Calculations on a complex of Hf substituting for Si and a Si vacancy (Hf_Si–V_Si) in alpha-quartz SiO2 (P3221, #154) (charge 0) with DFT (r2SCAN) yield a Bader charge on a single O atom at 1.1 Å from the defect centre of -0.14 e, a Bader charge on a single O atom at 1.6 Å from the defect centre of -0.77 e, a Bader charge on a single O atom at 1.8 Å from the defect centre of -0.73 e, a Bader charge on a single O atom at 1.9 Å from the defect centre of -1.48 e, a Bader charge on a single O atom at 2.9 Å from the defect centre of -1.49 e and an avg. Bader charge (2 O sites, 3.1 Å from defect center) of -1.42 e.